Calculated properties

When IrPtZn6 (P4/mmm) is calculated with PBEsol, the electronic density of states near the Fermi level (within about 0.2 eV) is 0.278 states/eV per atom.
When krypton (Kr) (P63/mmc) (at p = 0.5 GPa) is calculated with HSE06+D3, the average volume per atom is 47 Å³ per atom.
When Hf2NOZr6 (Fm-3m) (+1% uniaxial deformation along [110]) is calculated with r2SCAN, the electronic density of states near the Fermi level (within about 0.2 eV) is 0.777 states/eV per atom, the E(ε) − E(0) is 1.110 meV atom⁻¹ and the σ (uniaxial, tension positive) is 1.936 GPa.
We ran PBEsol on pyrochlore bismuth pyrostannate (Fd-3m) (-2% uniaxial deformation along [110]) and found that its average volume per atom is 14 Å³ per atom.